Within SCAN, BeHgS2 (#115) (remark: doubtful: it includes the strain energy of another functional's geometry) is found to have a formation energy referenced to the F-43m phases of HgS and BeS of 85.07 meV per atom.